Simulation summary

Task: estimate the SOGGA result for a neutral Ir-on-Ta antisite in TaNb5Ir2 in P-4m2 (32-atom cell, from the pure elements) (remark: doubtful: it includes the strain energy of another functional's geometry).
Answer: defect formation energy 0.3 eV

Q: What does PET-OMat-S (machine-learned potential) give for the (0001) surface of Co2Fe7 in No. 164 (7.3 Å film)?
A: The surface energy is 2.9 J/m².

Q: What does vdW-DF3-opt2 give for GaBi3S3Te2Se in No. 6 (remark: doubtful: it includes the strain energy of another functional's geometry)?
A: The energy of mixing from Bi3GaS3Te3 and Bi3GaS3Se3 in the Pm structure is 0.172 meV/atom.

Task: estimate the HSE06 result for AuMgSr2 in No. 123 (remark: doubtful).
Answer: mean Fermi velocity 4.740 10⁵ m/s

Q: What does HSE06 give for the (010) surface of InCdLiSe3 in No. 8 (8.4 Å film)?
A: The ionization potential is 6.5 eV.

Q: What does WC give for the (110) surface of ordered ScAs0.5Sb0.5 in No. 123 (14.0 Å film)?
A: The density of states within about 0.2 eV of the Fermi level is 0.131 states/eV per atom.

Q: What does r2SCAN give for the (100) surface of CuMoTi6 in No. 139 (4.3 Å film)?
A: The work function is 4.1 eV.

Task: estimate the PBEsol result for SrSb2O6 in No. 12.
Answer: bulk modulus 87 GPa

Task: estimate the r2SCAN result for a neutral Mn vacancy defect in MnUBa2O6 in No. 225 (40-atom cell, from the pure elements).
Answer: defect formation energy 3.2 eV

Task: estimate the PBEsol result for neutral antisite Hf on the Zr sublattice (site 2 of 3) in ZrHfCN in No. 156 (36-atom cell).
Answer: density of states within about 0.4 eV of the Fermi level 0.230 states/eV per atom

Q: What does r2SCAN give for Cu3Ba2Se2O2 in No. 139 (remark: without LO-TO splitting)?
A: The top optical phonon is 416 cm⁻¹.

Task: estimate the optB88-vdW result for Ir4NbSn7 in Amm2 (middle pair).
Answer: density of states within about 0.4 eV of the Fermi level 0.401 states/eV per atom

Q: What does vdW-DF-cx give for Zr substituting for La in La2RuNi3 in R-3m (1 in 8) (remark: doubtful: it includes the strain energy of another functional's geometry)?
A: The substitution energy is -0.3 eV.

Q: What does r2SCAN give for AuCu2Co2Hf3 in No. 40?
A: The mean distance from Cu to its 12 nearest neighbours is 2.863 Å.

Q: What does HSE06 give for the (001) surface of BaPdZn2 in Cmcm (11.3 Å film)?
A: The work function is 3.3 eV.

Q: What does MACE-MPA-0 (machine-learned potential) give for In2La4O in No. 139?
A: The energy of formation is -1.1 eV per atom.